First-principles data

compound; system; functional; remark; min. d(N–Sr), adsorbate N to surface Sr [angstrom]; min. d(N–Ti), adsorbate N to surface Ti [angstrom]; min. d(N–O), adsorbate N to surface O [angstrom]
atomic N adsorbed on bare tetragonal SrTiO3(001), SrO-ended; coverage of 0.83 nm⁻²; r2SCAN+rVV10; "the real surface's reconstruction is left out; a bond of the surface opens"; 2.68; 2.23; 1.35